DFT results

ordered Mg0.125Cd0.875Te2 in P-1
functional: r2SCAN's bands fitted to HSE06's (with spin-orbit coupling)
band gap of the bands used, in HSE06 with spin-orbit coupling: 1.01 eV

BeHg3S4 in I-42m
functional: r2SCAN meta-GGA
net moment: 0.00 μB/atom